HSE06 hybrid DFT run on rhombohedral C₇TiZr₆ (R3̄m, No. 166) finished: electronic DOS in a window of about ±0.4 eV centered on the Fermi energy = 0.113 states/eV per atom